Computed values

amorphous In-Zn oxide (In:Zn = 1:5), O atom (bonded to 1 In and 3 Zn; 3.65 Å from the defect) at interstitial H (charge -1; as H on metal; nearest metals Zn at 1.7 Å, Zn at 1.7 Å, Zn at 2.9 Å, Zn at 3.1 Å and Zn at 3.2 Å) by DFT-r2SCAN (remark: not checked against measurements; a learned potential made the glass; usually not the lowest form at this charge; without the cell's charged background, about 0.2 eV higher per unit of positive charge; with the core hole its sign may differ) => initial-state chemical shift of the O 1s binding energy from its mean in the defect-free film 0.46 eV, initial-state O 1s core-level shift (CLS) from the same atom's binding energy in the pristine structure 0.14 eV
amorphous In-Ga-Zn oxide (In:Ga:Zn = 3:2:1), O atom (bonded to 2 In and 2 Ga; 3.82 Å from the defect) at an O vacancy holding two H (charge +2; as one H on metal and a hydroxyl; the missing O was bonded to 2 In and 2 Ga; nearest metals Ga at 1.7 Å, In at 2.3 Å, In at 2.4 Å, Ga at 2.6 Å and In at 3.5 Å) by DFT-r2SCAN (remark: not checked against measurements; a learned potential made the glass; without the cell's charged background, about 0.2 eV higher per unit of positive charge; with the core hole its sign may differ) => initial-state chemical shift of the O 1s binding energy from its mean in the defect-free film 0.54 eV, initial-state O 1s core-level shift (CLS) from the same atom's binding energy in the pristine structure 0.19 eV